Simulation summary

a-InGaZnO4, Zn atom (bonded to 4 O; 3.84 Å from the defect) at interstitial H (charge +1; as a hydroxyl; nearest metals Zn at 2.5 Å, Zn at 2.5 Å, In at 2.6 Å, Zn at 2.7 Å and Ga at 3.1 Å) | r2SCAN (remark: such values missed their lab check; a learned potential made the glass; includes a lasting rearrangement of the glass) | zinc-67 quadrupolar coupling C_Q 22.8 MHz | EFG asymmetry parameter η 0.00
amorphous In-Zn oxide (In:Zn = 1:3), Zn atom (bonded to 3 O and 1 H; to 4 O without the defect; 1.76 Å from the defect) at interstitial H (charge -1; as H on metal; nearest metals Zn at 1.6 Å, Zn at 1.8 Å, In at 2.2 Å, Zn at 2.6 Å and Zn at 3.4 Å) | HSE06 on r2SCAN geometries (remark: such values missed their lab check; a learned potential made the glass; usually not the lowest form at this charge; includes a lasting rearrangement of the glass) | zinc-67 quadrupolar coupling C_Q 25.1 MHz